{"formula": "diamond-cubic Ge", "case": "point defect Cu(Ge)", "xc": "DD-RSH-CAM", "distance from the Cu atom to its nearest neighbour, Ge (charge 0) [Å]": 2.33, "displacement of the Cu atom from the lattice site (charge 0) [Å]": 0.03}